{"compound": "IrCo₄", "space_group": "I4/mmm, tetragonal", "system": "(001) surface plane, d_slab = 8.5 Å", "method": "PBEsol+DMFT", "calculated band gap [eV]": 0.00}
{"compound": "AgGaOS", "space_group": "P2₁/c, monoclinic", "system": "(001) surface plane, d_slab = 5.8 Å", "method": "HISS", "calculated band gap [eV]": 3.53}
{"compound": "CaYZn₄", "space_group": "Immm, orthorhombic", "system": "(100) surface plane, d_slab = 8.8 Å", "method": "DFT-HSE06", "calculated band gap [eV]": 0.00}
{"compound": "Zr₆C₅O", "space_group": "C2/m, monoclinic", "system": "(010) surface plane, d_slab = 14.8 Å", "method": "DFT-r2SCAN", "calculated band gap [eV]": 0.00}
{"compound": "Cu₃Al₄", "space_group": "R3m, rhombohedral", "method": "DFT-r2SCAN", "calculated band gap [eV]": 0.00}
{"compound": "Al₅PAsSb₃", "space_group": "Imm2, orthorhombic", "method": "DFT-PBEsol", "calculated band gap [eV]": 0.89}
{"compound": "Hf₄Zr₂CN₅", "space_group": "C2/m, monoclinic", "system": "(010) surface plane, d_slab = 14.5 Å", "method": "SOGGA", "calculated band gap [eV]": 0.00}
{"compound": "Fe₂GeSi", "space_group": "P4/mmm, tetragonal", "system": "(110) surface plane, d_slab = 3.9 Å", "method": "DFT (LDA)", "calculated band gap [eV]": 0.00}
{"compound": "Ca3MgCuSe5", "space_group": "Imm2", "method": "DFT-HSE06", "calculated band gap [eV]": 0.00}
{"compound": "LaInOSe2", "space_group": "P4/nmm", "system": "(100) surface, 4.1 Å film", "method": "DFT-r2SCAN", "calculated band gap [eV]": 2.08}
{"compound": "Ti4CuAg5", "space_group": "Amm2", "method": "DFT-r2SCAN", "calculated band gap [eV]": 0.00}
{"compound": "Zr₄TiSn₃O₁₆", "space_group": "Pmm2, orthorhombic", "method": "DFT-r2SCAN", "calculated band gap [eV]": 2.40}
{"compound": "CsOsNO3", "space_group": "Pnma", "method": "MGGAC", "calculated band gap [eV]": 3.64}
{"compound": "ZnMoO₄", "space_group": "P2/c, monoclinic", "system": "(110) surface plane, d_slab = 7.2 Å", "method": "DFT-HSE06", "calculated band gap [eV]": 4.10, "measured": "bulk ZnMoO4 (wolframite, P2/c): band gap 3.22 eV"}
{"compound": "GaBNP", "space_group": "P3m1", "system": "(11-20) surface, 6.4 Å film", "method": "DFT-PBEsol", "calculated band gap [eV]": 1.51}
{"compound": "Hf₅NbFe₄", "space_group": "P4/mmm, tetragonal", "system": "(110) surface plane, d_slab = 6.6 Å", "method": "DFT-HSE06", "calculated band gap [eV]": 0.00}
{"compound": "Pb₂CdSnTe₄", "space_group": "R3m, rhombohedral", "system": "(112̄0) surface plane, d_slab = 6.7 Å", "method": "DFT-HSE06", "calculated band gap [eV]": 0.72}
{"compound": "CoRhF₆", "space_group": "R3̄, rhombohedral", "system": "(112̄0) surface plane, d_slab = 5.0 Å", "method": "HISS", "calculated band gap [eV]": 3.60}
{"compound": "Ti3CoRu2Si3", "space_group": "Amm2", "method": "SG4", "calculated band gap [eV]": 0.00}
{"compound": "MgPd₇Sb₂As₂", "space_group": "C2/m, monoclinic", "system": "(001) surface plane, d_slab = 15.0 Å", "method": "DFT-HSE06", "calculated band gap [eV]": 0.00}
{"compound": "LaTaN₂O", "space_group": "Pbcm, orthorhombic", "method": "HISS", "calculated band gap [eV]": 2.72, "measured": "LaTaN2O (perovskite): optical gap 2.0 eV (powder, from absorption onset wavelength, diffuse reflectance)"}
{"compound": "Rb2PdPtO4", "space_group": "Amm2", "system": "(010) surface, 12.1 Å film", "method": "DFT-HSE06", "calculated band gap [eV]": 0.00}
{"compound": "UIr3", "space_group": "Pm-3m", "system": "(111) surface, 6.9 Å film", "method": "r²SCAN+SOC", "calculated band gap [eV]": 0.00, "measured": "bulk UIr3 (AuCu3 type, Pm-3m): band gap 0 eV (a metal, no gap)"}
{"compound": "MgGa2S2Se2", "space_group": "P1", "method": "DFT-HSE06", "calculated band gap [eV]": 3.25}
{"compound": "Nb₃Mo₃PbSi", "space_group": "R3, rhombohedral", "method": "vdW-DF3-opt1", "calculated band gap [eV]": 0.00}
{"compound": "Mg₂NiSO₃", "space_group": "Amm2, orthorhombic", "method": "DFT-HSE06", "calculated band gap [eV]": 1.41}
{"compound": "La₄Rh₄InGa", "space_group": "C2/m, monoclinic", "method": "SOGGA", "calculated band gap [eV]": 0.00}
{"compound": "Zr₆Ga₂Al", "system": "(101̄0)-oriented film, around 13 Å in thickness, indices relative to the ordered structure's axes, outermost Ga exchanged for Zn", "method": "DFT (LDA)", "calculated band gap [eV]": 0.00}
{"compound": "TiSn₄S₅Se₅", "space_group": "Cm, monoclinic", "method": "HSE03", "calculated band gap [eV]": 0.76}
{"compound": "Mn₅Ga₆", "space_group": "Immm, orthorhombic", "method": "PBEsol+DMFT", "calculated band gap [eV]": 0.00}
{"compound": "NbS₂", "space_group": "R3̄m, rhombohedral", "method": "mBEEF", "calculated band gap [eV]": 0.00, "measured": "NbS2 (2H, P63/mmc): band gap 0 eV (a metal, no gap)"}
{"compound": "Ba₂AgHg₃Ga₆", "space_group": "P6̄m2, hexagonal", "method": "DFT-PBEsol", "calculated band gap [eV]": 0.00}